DFT results

Crystal	Case	Method	Remark	Arrhenius activation energy of molecular desorption (400 °C) [eV]	Log10 of the prefactor of molecular desorption in s⁻¹ (400 °C)	Log10 of the rate constant of molecular desorption in s⁻¹ (250 °C)	Log10 of the rate constant of molecular desorption in s⁻¹ (400 °C)	Log10 of the rate constant of molecular desorption in s⁻¹ (550 °C)
a-HfO₂ with 6.7 F/nm²	MoO2Cl2 adsorbed on a full inhibitor layer of (dimethylamino)trimethylsilane (bound by SiMe3(NMe2) + F* → C2H6N* + SiC3H9F; 2.5 per nm²), less one molecule per cell,, 1.19 nm² cell	transition-state theory on r2SCAN+rVV10	not checked against measurements; one patch of a glass that a learned potential made; the slab has a lower form; with estimated vibrations	1.34	18.1	5.1	8.0	9.9